Computed values

With r²SCAN-D4//ωB97X-D3(BJ), we obtain for I atom loss from gaseous SiBrI to form SiBr (remark: not checked against measurements) a bond strength (BDE, 0 K) of 2.92 eV.